Computed values

[PET-OMat-S (machine-learned potential)] SrMg₂PAs (P3m1): lowest optical phonon at the zone centre (negative if imaginary) = 108.7 cm⁻¹, mean lattice thermal conductivity at 300 K = 4.941 W/(m K), lattice thermal conductivity across the c axis at 300 K = 5.367 W/(m K), lattice thermal conductivity along the c axis at 300 K = 4.090 W/(m K), mean lattice thermal conductivity at 300 K with a single isotope of each element = 4.996 W/(m K)